r²SCAN+SOC run on Sr2Ag4Zn3In [P-4m2, No. 115], neutral zinc vacancy (4-fold site), 30-atom cell, chemical potentials of the pure elements (remark: doubtful: it includes the strain energy of another functional's geometry) finished: formation energy = 0.70 eV
vdW-DF-cx run on Cu2FeSiSe4 [Fmm2, No. 42], neutral selenium vacancy (site 1 of 2), 32-atom cell, chemical potentials of the pure elements (remark: doubtful: it includes the strain energy of another functional's geometry) finished: formation energy = 1.58 eV